DFT results

BaAl2ZrO6 (C2/c), (001) facet by the study of adsorption in HSE06 (starting from r²SCAN's structures) -> adsorption energy E_ads of F at the HSE06 level 2.44 eV
CdHfO3 (R-3), (0001) facet by the study of adsorption in HSE06 (starting from r²SCAN's structures) -> adsorption energy E_ads of F at the HSE06 level 2.36 eV
rock-salt BaO (Fm-3m), (100) surface by the study of adsorption in HSE06 (starting from r²SCAN's structures) -> adsorption energy E_ads of F at the HSE06 level 0.62 eV